1. Sc4GeBiSe2 (P2/m, monoclinic): r2SCAN C46 14.8 GPa
2. BaAu2(SO4)4 (C2/m, monoclinic): r2SCAN C11 20.7 GPa, C12 9.1 GPa, C13 10.0 GPa, C22 92.6 GPa, C23 22.9 GPa, C33 37.7 GPa
3. TbS2 (P21/c): r2SCAN C11 180 GPa, C12 60.0 GPa, C13 46.6 GPa, C22 142 GPa, C23 55.6 GPa, C33 145 GPa
4. PrCrO3 (Pnma): r2SCAN+U C11 265 GPa, C12 97.9 GPa, C13 156 GPa, C22 349 GPa, C23 132 GPa, C33 331 GPa
5. manganese vanadium selenide MnV3Se6 (R3, rhombohedral): r2SCAN C15 3.0 GPa
6. Ni4Au2Sn7 intermetallic (C2/m, monoclinic): r2SCAN C11 155 GPa, C12 80.2 GPa, C13 71.1 GPa, C22 156 GPa, C23 66.4 GPa, C33 188 GPa
7. Cu2Mn(AsO4)2 (P-1, triclinic): r2SCAN+U C24 3.0 GPa, C25 -3.9 GPa, C26 4.1 GPa, C34 30.4 GPa, C35 16.9 GPa, C36 3.8 GPa
8. PtSnS4 (P2/m): r2SCAN+rVV10 C46 -5.1 GPa
9. C5H4AgN2O6Re (P21/c): r2SCAN+rVV10 C46 2.0 GPa
10. scandium hafnium antimonide Sc5HfSb6 (C2/m, monoclinic): r2SCAN+rVV10 C46 22.7 GPa
11. aluminum vanadium oxide AlVO3 (P1, triclinic): r2SCAN+U C11 313 GPa, C12 88.2 GPa, C13 112 GPa, C22 310 GPa, C23 111 GPa, C33 262 GPa
12. strontium platinum gallium germanide SrPt2GaGe (P4/nmm, tetragonal): r2SCAN (remark: elastically unstable) C11 158 GPa, C12 65.0 GPa, C13 95.5 GPa, C33 143 GPa, C44 35.0 GPa, C66 -3.9 GPa